First-principles data

Within DD-RSH-CAM, a $\mathrm{Mo_{Sn}}$ center in alpha-tin monoxide [#129] (remark: an unsure finite-size correction; less sure for a partly filled d or f shell; a charge may not be stable; the host's gap may be too wide; this method missed its lab check) is found to have a transition level above valence band (+1/0) of 0.05 eV and a transition level below conduction band (+1/0) of 0.45 eV.
A $\mathrm{Ir_{i}}$ center in monoclinic hafnium oxide (net spin 1 μB at charge +4 and 0 μB at charge +3) was studied in DD-r2SCAN (remark: an unsure charge correction), where its transition level above valence band (+4/+3) equals 1.20 eV and its transition level below conduction band (+4/+3) equals 5.38 eV.
Within r2SCAN+rVV10 with HSE06 band edges, a $\mathrm{Re_{W}}$ center in 2H-tungsten diselenide (remark: spin-orbit coupling matters here, and is left out; less sure for a partly filled d or f shell; a charge may not be stable) is found to have a transition level above valence band (0/-1) of 1.41 eV and a transition level below conduction band (0/-1) of 0.09 eV.
Within r2SCAN with HSE06 band edges, a $\mathrm{P_{i}}$ center in α-alumina (remark: a lower state may be missing; not converged with the cell's size; the host's gap may be too narrow) is found to have a transition level above valence band (+1/-1) of 5.62 eV, a transition level below conduction band (+1/-1) of 2.49 eV, a transition level above valence band (-1/-3) of 7.07 eV and a transition level below conduction band (-1/-3) of 1.04 eV.
A $\mathrm{W_{i}}$ center in alpha-aluminum fluoride [#167] was studied in r2SCAN with HSE06 band edges (remark: a lower state may be missing; spin-orbit coupling matters here, and is left out; less sure for a partly filled d or f shell; an unsure finite-size correction; the host's gap may be too narrow), where its transition level above valence band (+4/+3) equals 1.82 eV, its transition level below conduction band (+4/+3) equals 8.69 eV, its transition level above valence band (+3/+2) equals 3.97 eV, its transition level below conduction band (+3/+2) equals 6.54 eV, its transition level above valence band (+2/+1) equals 6.71 eV and its transition level below conduction band (+2/+1) equals 3.81 eV.
Within DFT-HSE06, a $\mathrm{N_{O}}$-$\mathrm{N_{O}}$ pair in rutile tin dioxide (in its lowest form at each charge) (remark: not checked against measurements) is found to have a transition level above valence band (0/-1) of 2.41 eV, a pressure coefficient of the transition level's height above the valence band (0/-1) of 1 meV/GPa and a pressure coefficient of the transition level's depth below the conduction band (0/-1) of 54 meV/GPa.
A $\mathrm{B_{C}}$-$\mathrm{P_{Si}}$ pair in 4H-silicon carbide (in its lowest form at each charge) was studied in DFT-HSE06 (remark: not checked against measurements), where its transition level above valence band (+1/0) equals 0.19 eV, its pressure coefficient of the transition level's height above the valence band (+1/0) equals 1 meV/GPa and its pressure coefficient of the transition level's depth below the conduction band (+1/0) equals 1 meV/GPa.
A $\mathrm{Mg_{Si}}$-$\mathrm{O_{N}}$ pair in β-silicon nitride [#176] (in its lowest form at each charge) was studied in DFT-r2SCAN (remark: one charge would lose its carrier to a band; not checked against measurements), where its transition level above valence band (+1/0) equals -0.16 eV, its pressure coefficient of the transition level's height above the valence band (+1/0) equals -1 meV/GPa and its pressure coefficient of the transition level's depth below the conduction band (+1/0) equals 15 meV/GPa.
A $\mathrm{Ag_{i}}$ center in Ge (germanium) was studied in HSE06 + a hydrogenic model with r2SCAN's band mass (remark: an unsure finite-size correction; a lower state may be missing; spin-orbit coupling matters here, and is left out; too shallow, from the light mass at Γ; less sure for a partly filled d or f shell; this method missed its lab check), where its transition level above valence band (+1/0) equals 0.76 eV and its transition level below conduction band (+1/0) equals 0.00 eV.
Within DD-r2SCAN, a $\mathrm{P_{O}}$ center in α-quartz silica (net spin 2 μB at charge +1 and 1 μB at charge 0) (remark: the spin is unsure) is found to have a transition level above valence band (+1/0) of 3.97 eV and a transition level below conduction band (+1/0) of 6.61 eV.
A $\mathrm{F_{O}}$-$\mathrm{V_{Ge}}$ pair in α-quartz germanium dioxide (in its lowest form at each charge) was studied in DFT-r2SCAN (remark: its two charges lie on unlike sites or axes; not checked against measurements), where its transition level above valence band (0/-1) equals 2.02 eV, its pressure coefficient of the transition level's height above the valence band (0/-1) equals -16 meV/GPa and its pressure coefficient of the transition level's depth below the conduction band (0/-1) equals 57 meV/GPa.
A $\mathrm{Zn_{Si}}$-$\mathrm{Cu_{i}}$ pair in Si (silicon) (in its lowest form at each charge) was studied in DD-r2SCAN, where its transition level above valence band (0/-1) equals 0.36 eV, its pressure coefficient of the transition level's height above the valence band (0/-1) equals -5 meV/GPa and its pressure coefficient of the transition level's depth below the conduction band (0/-1) equals -12 meV/GPa.